crystal, symmetry, system, functional, remark, result
PtRu2, Immm, "(010) surface, 3.8 Å thick film", DFT (r2SCAN), -, density of states within about 0.2 eV of the Fermi level 1.679 states/eV per atom
NiPtGe2, P21/c, "(010) surface, 14.8 Å thick film", DFT-PBE, -, density of states within about 0.2 eV of the Fermi level 0.390 states/eV per atom
Ni2CoMnB2, Fmm2, "(110) surface, 7.2 Å thick film", PW91, -, density of states within about 0.2 eV of the Fermi level 0.721 states/eV per atom; spin polarisation near the Fermi level -10.46 %; largest spin moment on one atom 3.468 μB
niobium carbide (NbC), F-43m, "(110) surface, 8.6 Å thick film", rev-vdW-DF2, -, density of states within about 0.2 eV of the Fermi level 0.408 states/eV per atom
Al5N3As2, I-4m2, "(100) surface, 5.3 Å thick film", vdW-DF, -, density of states within about 0.2 eV of the Fermi level 0.102 states/eV per atom
D022-Ga3Ti, I4/mmm, "(100) surface, 5.7 Å thick film", SCAN, -, density of states within about 0.2 eV of the Fermi level 0.802 states/eV per atom
NiIrGeSi, Pmn21, -, WC, -, density of states within about 0.2 eV of the Fermi level 0.191 states/eV per atom
SbNbTe4, Pmn21, "sheet, 2 layers", DFT (LDA), -, density of states within about 0.2 eV of the Fermi level 0.535 states/eV per atom
diamond-cubic germanium, Fd-3m, -, DFT-PBE, doubtful, density of states within about 0.2 eV of the Fermi level 0.026 states/eV per atom
TiSi, Cmmm, "(010) surface, 10.3 Å film", DFT-PBE, -, density of states within about 0.2 eV of the Fermi level 0.708 states/eV per atom
TiAl2, Cmmm, -, WC, -, density of states within about 0.2 eV of the Fermi level 0.435 states/eV per atom
NiCoGe2, Pmc21, "(010) surface, 5.9 Å thick film", DFT (LDA), -, density of states within about 0.2 eV of the Fermi level 0.477 states/eV per atom
FeLaGe3, I4mm, -, DFT-PBEsol, -, density of states within about 0.2 eV of the Fermi level 0.494 states/eV per atom
yttrium monochloride (YCl), R-3m, -, DFT (LDA), -, density of states within about 0.2 eV of the Fermi level 1.579 states/eV per atom; mean Fermi velocity 0.866 10⁵ m/s
face-centered cubic rhodium, -, "(110) surface, 5.3 Å thick film", DFT-PBEsol, -, density of states within about 0.2 eV of the Fermi level 2.315 states/eV per atom
WTiSi4, F222, "(110) surface, 8.0 Å thick film", optB86b-vdW, -, density of states within about 0.2 eV of the Fermi level 0.505 states/eV per atom
Bi3Se2S, P-3m1, "(11-20) surface, 6.8 Å thick film", DFT-PBE, doubtful, density of states within about 0.2 eV of the Fermi level 0.561 states/eV per atom
Ni2Cu3, R-3m, "(10-11) surface, 8.6 Å film", DFT (r2SCAN), -, density of states within about 0.2 eV of the Fermi level 0.816 states/eV per atom
Nb2AsP, Imm2, "(010) surface, 6.9 Å film", DFT-PBEsol, -, density of states within about 0.2 eV of the Fermi level 0.595 states/eV per atom
alpha-zirconium monosilicide, -, "(100) surface, 3.5 Å thick film", DFT-PBEsol, -, density of states within about 0.2 eV of the Fermi level 0.915 states/eV per atom
IrCu2Al3, Cmmm, "(010) surface, 18.8 Å film", DFT-PBEsol, -, density of states within about 0.2 eV of the Fermi level 0.319 states/eV per atom
GaCo2As, -, "slab model of the (001) surface, ca. 9 Å thick, in the ordered crystal's own setting, outermost Co sites occupied by Pt", DFT-PBE, doubtful, density of states within about 0.2 eV of the Fermi level 0.654 states/eV per atom
actinium dihydride (AcH2), Fm-3m, "(111) surface, 16.9 Å thick film", LDA+SOC, -, density of states within about 0.2 eV of the Fermi level 0.267 states/eV per atom
SnTaSe4, P2/m, "2D slab, 3 monolayers", DFT (LDA), -, density of states within about 0.2 eV of the Fermi level 0.417 states/eV per atom